DFT results

Calculations on Sc3Ir2 (P-3m1) with r²SCAN yield a second-order elastic constant C11 of 181 GPa, a second-order elastic constant C12 of 97.4 GPa, a second-order elastic constant C13 of 106 GPa, a second-order elastic constant C33 of 167 GPa, a second-order elastic constant C44 of 57.0 GPa and a second-order elastic constant C14 of -17.7 GPa.

Calculations on Sr2Rh5B4 (Fmmm) with r²SCAN yield a second-order elastic constant C44 of 74.3 GPa, a second-order elastic constant C55 of 81.0 GPa and a second-order elastic constant C66 of 76.1 GPa.

Calculations on Nb3GeN (Cmcm) with r²SCAN yield a second-order elastic constant C44 of 64.1 GPa, a second-order elastic constant C55 of 124 GPa and a second-order elastic constant C66 of 149 GPa.

Calculations on C15 NdPt2 with r²SCAN yield a second-order elastic constant C11 of 247 GPa, a second-order elastic constant C12 of 128 GPa and a second-order elastic constant C44 of 87.3 GPa.

With r²SCAN, we obtain for Pd5Sb (C2/m) a second-order elastic constant C46 of -0.5 GPa.

Calculations on CrIr (Pmma) with r²SCAN yield a second-order elastic constant C11 of 478 GPa, a second-order elastic constant C12 of 95.4 GPa, a second-order elastic constant C13 of 126 GPa, a second-order elastic constant C22 of 455 GPa, a second-order elastic constant C23 of 137 GPa and a second-order elastic constant C33 of 449 GPa.

Calculations on Ca2InSbO6 (C2/m) with r²SCAN yield a second-order elastic constant C46 of -2.4 GPa.

With r2SCAN+rVV10, we obtain for BaSb2As (C2/m) a second-order elastic constant C11 of 60.6 GPa, a second-order elastic constant C12 of 24.1 GPa, a second-order elastic constant C13 of 26.0 GPa, a second-order elastic constant C22 of 62.1 GPa, a second-order elastic constant C23 of 18.4 GPa and a second-order elastic constant C33 of 55.8 GPa.

Calculations on C11H12ClFN2O2 (P-1) with r2SCAN+rVV10 yield a second-order elastic constant C45 of -2.2 GPa, a second-order elastic constant C46 of 3.7 GPa and a second-order elastic constant C56 of -2.4 GPa.

Calculations on Sc2MgCBi (P4/mmm) with r²SCAN yield a second-order elastic constant C11 of 194 GPa, a second-order elastic constant C12 of 46.0 GPa, a second-order elastic constant C13 of 48.2 GPa, a second-order elastic constant C33 of 165 GPa, a second-order elastic constant C44 of 72.3 GPa and a second-order elastic constant C66 of 68.0 GPa.

With r²SCAN, we obtain for Hf6N5 (C2/m) a second-order elastic constant C44 of 137 GPa, a second-order elastic constant C55 of 155 GPa, a second-order elastic constant C66 of 134 GPa, a second-order elastic constant C15 of -15.2 GPa, a second-order elastic constant C25 of 15.2 GPa and a second-order elastic constant C35 of 5.1 GPa.

With r2SCAN+U, we obtain for ZnCrSF5 (P1) a second-order elastic constant C45 of 1.0 GPa, a second-order elastic constant C46 of 7.1 GPa and a second-order elastic constant C56 of 5.0 GPa.

Calculations on Pd8Ge2Se (C2/m) with r²SCAN yield a second-order elastic constant C46 of 8.6 GPa.

With r²SCAN, we obtain for ScZrFeSi2 (C2/m) a second-order elastic constant C11 of 228 GPa, a second-order elastic constant C12 of 95.4 GPa, a second-order elastic constant C13 of 50.2 GPa, a second-order elastic constant C22 of 224 GPa, a second-order elastic constant C23 of 76.1 GPa and a second-order elastic constant C33 of 252 GPa.

With r²SCAN, we obtain for Sr3PdZn (P2_1/m) a second-order elastic constant C44 of 13.2 GPa, a second-order elastic constant C55 of 7.5 GPa, a second-order elastic constant C66 of 13.2 GPa, a second-order elastic constant C15 of 8.0 GPa, a second-order elastic constant C25 of -3.4 GPa and a second-order elastic constant C35 of -2.8 GPa.

Calculations on barentsite (Na7Al(CO3)2(HCO3)2F4) with r²SCAN yield a second-order elastic constant C44 of 29.7 GPa, a second-order elastic constant C55 of 26.9 GPa, a second-order elastic constant C66 of 31.4 GPa, a second-order elastic constant C14 of 2.1 GPa, a second-order elastic constant C15 of 3.7 GPa and a second-order elastic constant C16 of -12.9 GPa.

With r²SCAN, we obtain for Cr3Rh5 (Amm2) a second-order elastic constant C11 of 403 GPa, a second-order elastic constant C12 of 98.7 GPa, a second-order elastic constant C13 of 112 GPa, a second-order elastic constant C22 of 383 GPa, a second-order elastic constant C23 of 137 GPa and a second-order elastic constant C33 of 390 GPa.

Calculations on Sn2GeF6 (P-1) with r²SCAN yield a second-order elastic constant C24 of 5.0 GPa, a second-order elastic constant C25 of -2.4 GPa, a second-order elastic constant C26 of 4.5 GPa, a second-order elastic constant C34 of -4.6 GPa, a second-order elastic constant C35 of 0.3 GPa and a second-order elastic constant C36 of 5.2 GPa.

With r²SCAN, we obtain for YB12H12 (C2/c) (remark: elastically unstable) a second-order elastic constant C11 of 60.9 GPa, a second-order elastic constant C12 of 24.0 GPa, a second-order elastic constant C13 of 1.5 GPa, a second-order elastic constant C22 of 70.7 GPa, a second-order elastic constant C23 of 1.2 GPa and a second-order elastic constant C33 of 6.9 GPa.

Calculations on La2RhCu (P2_1/m) with r²SCAN yield a second-order elastic constant C11 of 68.5 GPa, a second-order elastic constant C12 of 61.5 GPa, a second-order elastic constant C13 of 46.8 GPa, a second-order elastic constant C22 of 85.8 GPa, a second-order elastic constant C23 of 59.9 GPa and a second-order elastic constant C33 of 85.2 GPa.

With r²SCAN, we obtain for NaCu4As2 (R-3m) a second-order elastic constant C11 of 149 GPa, a second-order elastic constant C12 of 86.7 GPa, a second-order elastic constant C13 of 25.8 GPa, a second-order elastic constant C33 of 65.3 GPa, a second-order elastic constant C44 of 16.9 GPa and a second-order elastic constant C14 of 14.0 GPa.

Calculations on YCu4Ga6 (P-6m2) with r²SCAN yield a second-order elastic constant C11 of 131 GPa, a second-order elastic constant C12 of 100 GPa, a second-order elastic constant C13 of 74.7 GPa, a second-order elastic constant C33 of 167 GPa and a second-order elastic constant C44 of 39.4 GPa.

Calculations on α-SrBr2 with r2SCAN+rVV10 yield a second-order elastic constant C16 of 1.9 GPa.

With r²SCAN, we obtain for Fe4Co3Rh (P4/mmm) a second-order elastic constant C11 of 358 GPa, a second-order elastic constant C12 of 84.2 GPa, a second-order elastic constant C13 of 155 GPa, a second-order elastic constant C33 of 295 GPa, a second-order elastic constant C44 of 138 GPa and a second-order elastic constant C66 of 68.7 GPa.

With r²SCAN, we obtain for Y2Cr4Ga3C3 (C2/c) a second-order elastic constant C11 of 273 GPa, a second-order elastic constant C12 of 59.8 GPa, a second-order elastic constant C13 of 61.0 GPa, a second-order elastic constant C22 of 271 GPa, a second-order elastic constant C23 of 64.7 GPa and a second-order elastic constant C33 of 235 GPa.

Calculations on Zn3TeO6 (R3) with r²SCAN yield a second-order elastic constant C11 of 290 GPa, a second-order elastic constant C12 of 159 GPa, a second-order elastic constant C13 of 103 GPa, a second-order elastic constant C33 of 241 GPa, a second-order elastic constant C44 of 38.5 GPa and a second-order elastic constant C14 of 17.5 GPa.

With r²SCAN, we obtain for TaPdSi (Pnma) a second-order elastic constant C11 of 315 GPa, a second-order elastic constant C12 of 187 GPa, a second-order elastic constant C13 of 140 GPa, a second-order elastic constant C22 of 299 GPa, a second-order elastic constant C23 of 193 GPa and a second-order elastic constant C33 of 332 GPa.

With r2SCAN+rVV10, we obtain for TlAuBr3 (Cmc2_1) (remark: elastically unstable) a second-order elastic constant C44 of 10.5 GPa, a second-order elastic constant C55 of 9.8 GPa and a second-order elastic constant C66 of -1.5 GPa.

With r²SCAN, we obtain for CaY2CBi (P4/mmm) a second-order elastic constant C11 of 166 GPa, a second-order elastic constant C12 of 32.5 GPa, a second-order elastic constant C13 of 30.0 GPa, a second-order elastic constant C33 of 115 GPa, a second-order elastic constant C44 of 45.9 GPa and a second-order elastic constant C66 of 56.5 GPa.

Calculations on Ca3Fe2Si4O14 (C2/c) with r2SCAN+U yield a second-order elastic constant C11 of 145 GPa, a second-order elastic constant C12 of 59.2 GPa, a second-order elastic constant C13 of 71.1 GPa, a second-order elastic constant C22 of 176 GPa, a second-order elastic constant C23 of 75.7 GPa and a second-order elastic constant C33 of 219 GPa.

With r2SCAN+U+rVV10, we obtain for C8H18N2O12Se2V2 (P-1) a second-order elastic constant C44 of 4.8 GPa, a second-order elastic constant C55 of 3.2 GPa, a second-order elastic constant C66 of 12.1 GPa, a second-order elastic constant C14 of 4.0 GPa, a second-order elastic constant C15 of 3.3 GPa and a second-order elastic constant C16 of 8.8 GPa.

Calculations on MgGa2TeO6 (C2/c) with r²SCAN yield a second-order elastic constant C46 of 5.3 GPa.